- Sc₄In₃YN₈ in Pm, no. 6: DFT (LDA) (remark: doubtful) conduction-band effective mass 0.40 mₑ